Simulation summary

We ran r2SCAN on B substituting for Si at the Σ3 (112)[1-10] symmetric tilt grain boundary in fluorite CoSi2 (0.96 solute atoms/nm²) (remark: not checked against measurements) and found that its E$_{seg}$ (best site, relative to the matching site in bulk CoSi$_2$, negative if bound) is -0.94 eV.